Computed values

In the lab, ZrO2 (baddeleyite, P21/c) shows a density of 5.85 g/cm³. We ran r²SCAN on ZrO2 (space group C2/m) and found that its lattice constant a is 13.27 angstrom, its unit cell dimension b is 3.987 angstrom, its lattice constant c is 7.063 angstrom, its mass per unit volume is 4.584 g/cm3, its mean nearest-neighbour (NN) spacing is 2.008 angstrom and its conventional unit cell angle β is 107.2 °.
When Mg substituting for Li (site 2 of 2) in monoclinic Li$_4$GeSiS$_6$ (space group #8) (sublattice concentration 1/12) is calculated with SevenNet-0 (machine-learned potential), the ΔE$_{sub}$ is -0.46 eV.
When orthorhombic RbBC$_7$ (space group #38) is calculated with PBEsol, the lattice constant a is 5.599 angstrom, the unit cell dimension b is 5.057 angstrom, the lattice constant c is 8.753 angstrom, the mass per unit volume is 2.417 g/cm3, the mean nearest-neighbour (NN) spacing is 1.628 angstrom and the average bond length from Rb to its 12 closest atoms is 3.165 angstrom.
When the (010) surface of In2Al3PAs4 (space group Imm2) (8.2 Å film) is calculated with PBE, the ionization potential is 5.01 eV.
We ran PBEsol on monoclinic Sc$_3$GaBAlN$_6$ (space group #8) and found that its hole eff. mass (directional harmonic avg.) is 0.681 m_e.
When Ga substituting for Al in cubic V$_3$Al (space group #223) (sublattice concentration 1/8) is calculated with r2SCAN+rVV10, the near-Fermi-level density of states (DOS, window half-width ≈ 0.4 eV) is 1.182 states/eV per atom, the electron spin polarization in an energy window around E$_F$ is -21.02 %, the total spin moment per cell is 14.3 μ_B and the highest spin moment of any atom is 0.530 μ_B.
In the lab, BN (4-coordinate) shows a bulk modulus of 369 GPa. We ran rVV10 on hexagonal boron nitride (space group #187) and found that its bulk modulus K is 136 GPa.
When In substituting for Sn in tetragonal SnSi$_2$ (space group #119) (sublattice concentration 1/10) is calculated with RPBE, the calculated largest spacing between adjacent energy levels near the Fermi level is 0.237 eV and the calculated energy of the lowest unoccupied state relative to the highest occupied state is 0.000 eV.
We ran PET-OMat-S (machine-learned potential) on the (110) face of orthorhombic Cd$_3$SeS$_2$ (space group #36) (18.8 Å thick film) and found that its E$_{surf}$ is 0.27 J/m².
When the (100) face of orthorhombic SnSi$_2$Ge$_3$ (space group #31) (4.1 Å slab, dangling bonds saturated with H) is calculated with rev-vdW-DF2, the ionization potential is 5.15 eV.
When orthorhombic Ru$_4$Rh$_2$CoNiAl$_8$ (space group #65) is calculated with PBEsol, the V/N is 12.8 Å3/atom.
We ran LDA on the (11-20) face of wurtzite aluminium phosphide (space group #186) (3.9 Å thick film) and found that its ionization potential is 6.15 eV.
When monoclinic TiTaGeSi$_3$ (space group #5) is calculated with MACE-MPA-0 (machine-learned potential), the V/N is 14.8 Å3/atom.
When a neutral Hf-site vacancy in cubic Laves phase HfCo$_2$ (24-site supercell) is calculated with PBE, the average outward movement of the atoms coordinating the defect site is -0.043 angstrom and the maximum atomic displacement in the host lattice is 0.463 angstrom.
When a sheet of VS2 (space group P-3m1) (3 layers) is calculated with PBE+D3(BJ), the work function is 5.52 eV.
We ran PBE on the (111) surface of Au (space group Fm-3m) (14.1 Å film) and found that its near-Fermi-level density of states (DOS, window half-width ≈ 0.2 eV) is 0.292 states/eV per atom.